Computed values

RPBE predicts that an atomically thin sheet of ordered ZrTe<sub>1.5</sub>Se<sub>0.5</sub> (remark: doubtful: it includes the strain energy of another functional's geometry) has a mixing enthalpy ΔH<sub>mix</sub> with respect to ZrTe<sub>2</sub> and ZrSe<sub>2</sub> in the same 2D structure of 5.891 meV atom⁻¹.